trigonal Ta₂Pt₂Se₅Te₃ (P3m1) | r2SCAN | density of states within about 0.4 eV of the Fermi level: 0.393 states/eV per atom